DFT results

- TiMnO4 [P21/c], -1% biaxial strain in the (001) plane: GGA-PBEsol (remark: doubtful) hole mass (harmonic mean over directions) 1.807 m_e
- In5AlP4Sb2 [No. 6]: HSE calculated smallest direct gap 0.406 eV